First-principles data

WMn2GaB4 (Pmmm) by r2SCAN meta-GGA (remark: doubtful) => orbital moment of the most magnetic element 0.010 μ_B
SrCuMnGe2 (I-4m2) by GGA-PBEsol => computed electronic band gap 0.00 eV
tetragonal EuCuSBr (P4/nmm) by SevenNet-l3i5 (machine-learned potential) => E_f -1.15 eV atom⁻¹
orthorhombic SrPbPI (Pmm2), constrained to the SrPbPBr lattice by HISS => computed direct band gap 1.678 eV, median energy of optical transitions 4.551 eV
triclinic C6H3I2NSe3 (P-1), uniaxial [010] strain of -1.5% by HSE06+D3 => computed direct band gap 0.990 eV, elastic strain energy 0.164 meV atom⁻¹, uniaxial stress (tension positive) -0.122 GPa
Tl2Al3P3S3 (Pmm2) by N12 => E_f -0.30 eV atom⁻¹
bromoform (CHBr3) (P63), at 4.5 GPa by HSE06+D3 => lattice constant a 5.937 Å, cell parameter along the c axis 6.348 Å, calculated density 4.332 g/cm3, average nearest-neighbour interatomic distance 1.576 Å, minimum distance from H to its nearest neighbors 1.082 Å, longest center-to-vertex distance in the H coordination polyhedron 1.082 Å
orthorhombic MgZr4N5 (Immm), (001)-plane biaxial strain: -1.5% by GGA-PBEsol => volume 11.3 A^3/atom